DFT results

crystal & case & method & remark & surface-normal component of the infrared intensity per cell [km/mol] \\
\hline
2×1-reconstructed (100) face of silicon with one hydrogen atom chemisorbed on every dimer atom & band of the bend of SiH bonded to three Si (16 modes per cell), lateral cell size 1.2 nm² & GGA-PBEsol & not checked against measurements & 1.1 \\
amorphous SiO2 surface carrying 4.1 × 10¹⁴ OH/cm² & band of the antisymmetric deformation of SiH3 bonded to O (2 modes per cell) at the reacting site after the step O-H* + SiH3(NiPr2) → O-SiH3* + HNiPr2, lateral cell size 1.5 nm² & rev-vdW-DF2 & not checked against measurements; one small patch, and a learned potential made the glass; the product may have lower forms & 55 \\